crystal & symmetry & functional & remark & result \\
\hline
YPdSb2 & P4/nmm & r2SCAN meta-GGA & - & NN Pd–Sb separation 2.69 Å; NN Sb–Sb separation 3.13 Å; NN Y–Sb separation 3.25 Å \\
manganese zirconium sulfide (Mn$_{3}$Zr$_{3}$S$_{8}$) & R-3m, No. 166 & r2SCAN meta-GGA & - & zz component of the Zr electric-field-gradient tensor in its principal axis system -1.91 ×10²¹ V/m²; η of the EFG at Zr 0.22; Zr NQCC (absolute value) 8.14 MHz; highest Zr NQR frequency 2.42 MHz \\
iron hafnium fluoride (FeHfF$_{6}$) & P-1, No. 2 & r²SCAN+U shifted to the HSE06 gap & - & RI at 589 nm (vibration direction 56° from a) 1.48; RI at 589 nm (vibration direction 34° from a) 1.49; principal index of refraction at λ = 589 nm with vibration direction 34° from c 1.50 \\
TlNbO(P2O7) & P21/c & r2SCAN meta-GGA & - & band gap pressure coefficient -99.1 meV/GPa; calculated volume deformation potential of the band gap a$_{V}$ 3.14 eV; bulk modulus (K) 31.7 GPa \\
LaMg2H7 & P41212 & r²SCAN shifted to the HSE06 gap & - & refractive index in the long-wavelength limit 2.26; high-frequency dielectric constant 5.10; n(589 nm) 2.37; long-wavelength refractive-index anisotropy 0.028; birefringence value (Δn) at λ = 589 nm 0.034; Abbe value 15 \\
CrB-type SrGe & - & r2SCAN meta-GGA & - & bare plasma frequency ω$_{pl}$ 2.56 eV; root mean square (RMS) electron velocity on the Fermi surface 5.27 ×10⁵ m/s; ρλ 41.7 ×10⁻¹⁶ Ω m²; smallest intraband plasma frequency 1.50 eV; maximum plasma frequency 3.38 eV; figure of merit ρλ along the optimal transport axis 26.0 ×10⁻¹⁶ Ω m² \\
Ti$_{4}$InC$_{2}$As & P-6m2, No. 187 & r2SCAN meta-GGA & - & Ti 3d contribution to N(E$_{F}$) in states per eV per Ti atom 0.72; In 5s contribution to N(E$_{F}$) in states per eV per In atom 0.031; In 5p contribution to N(E$_{F}$) in states per eV per In atom 0.16; C 2p contribution to N(E$_{F}$) in states per eV per C atom 0.055; As 4s contribution to N(E$_{F}$) in states per eV per As atom 0.012; As 4p contribution to N(E$_{F}$) in states per eV per As atom 0.43 \\
Rh2MoO6 & P42/mnm & r2SCAN meta-GGA & - & total solar absorptance of an opaque surface 60 %; fraction of daylight transmitted by a 10-nm-thick film 39 %; width of the hyperbolic frequency range 0.00 eV; mean imaginary part of the interband dielectric function from 800 to 2500 nm 6.1 \\
lithium manganese iridium hydride (LiMnIrH$_{6}$) & F-43m, No. 216 & r²SCAN + spin-orbit coupling & - & magnetocrystalline anisotropy coefficient 0.64 MJ/m³; magnetocrystalline anisotropy energy 0.28 meV per magnetic atom \\
cobalt gallium sulfide (CoGa$_{2}$S$_{4}$) & I-42m, No. 121 & r2SCAN meta-GGA & - & net spin moment 0.0 Bohr magnetons per atom \\
francium dysprosium cadmium selenide (FrDyCdSe$_{3}$) & Cmcm, No. 63 & r²SCAN+rVV10 shifted to the HSE06 gap & - & real part of the refractive index for E ∥ a at 589 nm 2.50; refractive index along the b axis at 589 nm 2.38; RI at 589 nm (along c) 2.54 \\
YAlSe3 & Pm & r²SCAN+rVV10 & - & elastic stiffness constant C$_{44}$ 12.3 GPa; elastic stiffness constant C$_{55}$ 6.2 GPa; elastic stiffness constant C$_{66}$ 10.9 GPa; elastic stiffness constant C$_{15}$ 0.2 GPa; elastic stiffness constant C$_{25}$ -1.4 GPa; elastic stiffness constant C$_{35}$ -0.5 GPa \\
LaFe2SiN & Cmcm & r2SCAN meta-GGA & - & worst-axis ρ$_{0λ}$ 490 ×10⁻¹⁶ Ω m² \\
potassium lithium strontium chloride (KLiSrCl$_{4}$) & P2$_{1}$/m, No. 11 & r²SCAN+rVV10 & - & Li NQCC (absolute value) 0.045 MHz; highest Li NQR frequency 0.023 MHz; zz component of the Sr electric-field-gradient tensor in its principal axis system 4.72 ×10²¹ V/m²; η of the EFG at Sr 0.60; Sr NQCC (absolute value) 34.8 MHz; highest Sr NQR frequency 5.63 MHz \\
KCaNpBr6 & P-31c & r²SCAN+U & - & Np magnetic moment 3.78 Bohr magnetons \\
molybdenum chromium silicide (Mo$_{4}$CrSi$_{3}$) & I4/mcm, No. 140 & r2SCAN meta-GGA & metallic, and in good metals electrons carry most of the heat & Pugh's ductility index (B/G) 1.77; longitudinal sound velocity v$_{L}$ 7.22 km s⁻¹; transverse sound velocity 4.10 km s⁻¹; average sound speed v$_{avg}$ 4.56 km s⁻¹; θ$_{D}$ 565 K; κ$_{ph}$,min 1.5 W/m-K \\
intermetallic Ti$_{2}$VAl & Cmcm, No. 63 & r2SCAN meta-GGA & - & Ti magnetic moment -0.16 Bohr magnetons; V magnetic moment 1.94 Bohr magnetons; Al magnetic moment -0.03 Bohr magnetons \\
intermetallic Mg$_{2}$Pd$_{2}$Al & Immm, No. 71 & r2SCAN meta-GGA & - & average atomic basin volume of magnesium from Bader analysis 6.4 Å³; average atomic basin volume of palladium from Bader analysis 31.3 Å³; average atomic basin volume of aluminum from Bader analysis 11.0 Å³ \\
CsMnHP$_{3}$O$_{10}$ & C2, No. 5 & r²SCAN+U & - & net spin moment 0.0 Bohr magnetons per atom \\
PdSbO4 & P2/c & r2SCAN meta-GGA & - & highest spin moment in any atom-centred sphere 0.55 Bohr magnetons \\
cesium manganese vanadium oxide (Cs$_{3}$Mn$_{3}$V$_{4}$O$_{16}$) & P-1, No. 2 & r²SCAN+U & - & mean-field transition temperature T$_{MF}$ 145 K; Curie-Weiss temperature θ$_{CW}$ 128 K; energy span of the magnon dispersion 45 meV \\
La6RuSb2 & P-62m & r²SCAN+rVV10 & - & bare plasma frequency ω$_{pl}$ 1.75 eV; root mean square (RMS) electron velocity on the Fermi surface 2.19 ×10⁵ m/s; ρλ 39.1 ×10⁻¹⁶ Ω m²; smallest intraband plasma frequency 1.64 eV; maximum plasma frequency 1.94 eV; figure of merit ρλ along the optimal transport axis 31.5 ×10⁻¹⁶ Ω m² \\
Cs$_{4}$Th$_{2}$(P$_{2}$S$_{6}$)$_{3}$ & P-1, No. 2 & r²SCAN+rVV10 & - & band gap pressure coefficient 25.1 meV/GPa; calculated volume deformation potential of the band gap a$_{V}$ -0.48 eV; calculated slope of the minimum direct gap vs. ln(V/V$_{0}$) -0.19 eV; bulk modulus (K) 19.0 GPa \\
radium strontium chloride (Ra$_{2}$SrCl$_{6}$) & Immm, No. 71 & r²SCAN+rVV10 & - & electron density-of-states effective mass 0.39 m0; N$_{C}$ (300 K) 6e+18 cm^-3; energy difference between the first and second conduction bands 0.59 eV; m$_{h}$* 2.3 m0; density of states effective mass of holes 5.3 m0; hole effective density of states (Nv) at 300 K 3.1e+20 cm^-3 \\